DFT results

Crystal & Symmetry & System & Functional & Surface energy [J/m2] \\
\hline
(210) TaMnSi surface & No. 62 & - & r2SCAN meta-GGA & 2.3 \\
(101) CaNiGa3 surface & No. 107 & ISPIN = 1 & r2SCAN meta-GGA & 1.1 \\